Calculated properties

BaSnTe₂ (R3̄m) | DFT-PBEsol | bulk elastic modulus 38 GPa